First-principles data

InGeIrO6 in No. 163 by r²SCAN -> closest Ge–O contact distance 1.89 Å, closest Ir–O contact distance 1.96 Å, closest In–O contact distance 2.19 Å
CaCu2In9 in No. 141 by r²SCAN -> closest Cu–In contact distance 2.63 Å, closest Ca–In contact distance 3.59 Å
Ba2Ta5O9 in P4/mmm by r²SCAN -> closest Ta–O contact distance 1.97 Å, closest Ba–O contact distance 2.83 Å
Ce2At3Br3 in No. 174 by r2SCAN+rVV10 -> closest Ce–Br contact distance 3.07 Å, closest Ce–At contact distance 3.35 Å
SnGeO3 in No. 148 by r²SCAN -> closest Ge–O contact distance 1.74 Å, closest Sn–O contact distance 2.15 Å
YPdSb2 in No. 129 by r²SCAN -> closest Pd–Sb contact distance 2.69 Å, nearest-neighbour Sb–Sb distance 3.13 Å, closest Y–Sb contact distance 3.25 Å
YRhSn in No. 62 by r²SCAN -> closest Rh–Sn contact distance 2.67 Å, closest Y–Rh contact distance 3.06 Å
LaPtCuGe2 in No. 129 by r²SCAN -> closest Cu–Ge contact distance 2.51 Å, closest Pt–Ge contact distance 2.51 Å, closest La–Cu contact distance 3.28 Å
LaNb(PO4)2(SO4) in No. 9 by r²SCAN -> closest S–O contact distance 1.45 Å, closest P–O contact distance 1.49 Å, closest Nb–O contact distance 1.90 Å, closest La–O contact distance 2.31 Å
CsUWO6 in Imma by r2SCAN+U -> closest W–O contact distance 1.91 Å, closest U–O contact distance 2.12 Å, closest Cs–O contact distance 3.33 Å
Y2Pt3Si in R-3m by r²SCAN -> closest Pt–Si contact distance 2.60 Å, closest Y–Pt contact distance 3.02 Å
BaAg(SO4)2 in No. 2 by r²SCAN -> closest S–O contact distance 1.46 Å, closest Ag–O contact distance 2.19 Å, closest Ba–O contact distance 2.88 Å